(001)-oriented BeCdGe2P4 surface [I-4, no. 82], a half layer of CdGe termination above 2 P, from the bulk band edges by r2SCAN => E_vac − E_VBM 4.57 eV
(0001)-oriented Ca3Rh4Al12 surface [P6_3/mmc, no. 194], Ca3Al4 termination above 3 Al by r2SCAN => E_vac − EF 3.68 eV
(102)-oriented Ba2TmCu3O6 surface [P4/mmm, no. 123], a half layer of Tm termination above O by r2SCAN => surface energy 1.19 J/m²
MgCd3S4 [P-43m, no. 215], lithium-on-cadmium substitution (Li_{Cd}), under the most favorable growth conditions for the defect by r2SCAN+rVV10 with HSE06 band edges => defect formation enthalpy with the Fermi energy at midgap 0.44 eV
BaSb2O4 [C2/m] by r2SCAN+rVV10 => E_exfol 15.0 meV/Å^2, energy cost per atom of exfoliating a layer 32 meV atom⁻¹, monolayer ionization potential 5.64 eV
(110)-oriented C12H16AgBF4N4O2 surface [P-4, no. 81], H (out of HF) termination above N, C, CH and H2N, from the bulk band edges by r2SCAN+rVV10 => EA 1.48 eV
NdMoO4Br [P-1, no. 2], molybdenum antisite on the neodymium site (Mo_{Nd}), crystallographic site 2i, (x, y, z) = (0.1, 0.36, 0.23) by r2SCAN with HSE06 band edges (remark: further charges may be stable; 4f levels left out) => triple donor level (+3/+2) above Ev 0.07 eV, triple donor level (+3/+2) below Ec 3.00 eV, double donor level (+2/+1) above Ev 0.89 eV, double donor level (+2/+1) below Ec 2.17 eV, donor level (+1/0) above Ev 1.17 eV, donor level (+1/0) below Ec 1.90 eV
(010)-oriented Ba2MnScS5 surface [Cmc2_1, no. 36], S termination above S and Mn by r2SCAN+rVV10 => site-projected magnetic moment of the outermost Mn atoms 3.12 μB
(011)-oriented Cu2Si surface [Immm, no. 71], Cu termination above Si by r2SCAN => mean of the two principal surface stresses (tension positive) 0.2 N/m
Na2PbI4 [Cmmm, no. 65], tellurium-on-iodine substitution (Te_{I}), Wyckoff position 4g (0.24, 0, 0) by r2SCAN+rVV10 with HSE06 band edges => donor level (+1/0) above Ev 0.42 eV, donor level (+1/0) below Ec 3.15 eV, acceptor level (0/-1) above Ev 0.95 eV, acceptor level (0/-1) below Ec 2.61 eV
(10-11)-oriented TlCrTe2 surface [P-3m1, no. 164], a half layer of Te termination above a half layer of Cr, a half layer of Te and Tl by r2SCAN+rVV10 => surface energy 0.55 J/m²
(100)-oriented L12 ZrPt3 surface [Pm-3m, no. 221], a half layer of Pt termination above ZrPt by r2SCAN => out-of-plane displacement of outer platinum atoms (positive away from the slab centre) -0.25 Å